DFT results

Calculations on In4 Zn3 (P6/mmm, no. 191) with DFT (r2SCAN) yield a colour CIELAB (L*) of 95, a colour CIELAB (a*) of 0.00, a colour CIELAB (b*) of 0.00 and a colour CIELAB (C*) of 0.00.
Calculations on Hf1 Zr8 (P6/mmm, no. 191) with DFT (r2SCAN) yield a colour CIELAB (L*) of 80, a colour CIELAB (a*) of -1, a colour CIELAB (b*) of -1 and a colour CIELAB (C*) of 1.